trigonal Hf2Rh3Sn (P-3m1) | DFT (r2SCAN) | density of states at the Fermi level: 0.60 per eV per atom
orthorhombic VMoPd4 (Pmmm) | DFT (r2SCAN) | density of states at the Fermi level: 0.64 per eV per atom